First-principles data

We ran DFT (r2SCAN) on La2MgAg4Zn3 (P-4m2) and found that its mean Bader charge (La) is 1.52 e, its mean Bader charge (Mg) is 1.43 e, its mean Bader charge (Ag) is -0.93 e and its mean Bader charge (Zn) is -0.25 e.
We ran DFT (r2SCAN) on Bi4(BO3)4(O2) (P-1) and found that its mean Bader charge (Bi) is 2.06 e, its mean Bader charge (B) is 2.41 e and its mean Bader charge (O) is -1.28 e.
When CeAuPb (P63/mmc) is calculated with DFT (r2SCAN), the mean Bader charge (Ce) is 1.51 e, the mean Bader charge (Au) is -1.02 e and the mean Bader charge (Pb) is -0.49 e.
We ran DFT (r2SCAN) on Y4AuZn3 (P4/mmm) and found that its mean Bader charge (Y) is 1.55 e, its mean Bader charge (Au) is -1.85 e and its mean Bader charge (Zn) is -1.45 e.
When CuMnSn2Se5 (Cmc21) is calculated with DFT (r2SCAN), the mean Bader charge (Cu) is 0.47 e, the mean Bader charge (Mn) is 1.16 e, the mean Bader charge (Sn) is 1.02 e and the mean Bader charge (Se) is -0.73 e.
When Y5AgAu2 (I4/mcm) is calculated with DFT (r2SCAN), the mean Bader charge (Y) is 1.43 e, the mean Bader charge (Ag) is -2.14 e and the mean Bader charge (Au) is -2.45 e.
We ran DFT (r2SCAN) on NaLiRhCl6 (P-31c) and found that its mean Bader charge (Na) is 0.89 e, its mean Bader charge (Li) is 0.91 e, its mean Bader charge (Rh) is 1.17 e and its mean Bader charge (Cl) is -0.50 e.
We ran r2SCAN+rVV10 on C16H16F3NO4 (P-1) and found that its mean Bader charge (C) is 0.44 e, its mean Bader charge (H) is 0.06 e, its mean Bader charge (O) is -1.19 e, its mean Bader charge (N) is -1.33 e and its mean Bader charge (F) is -0.68 e.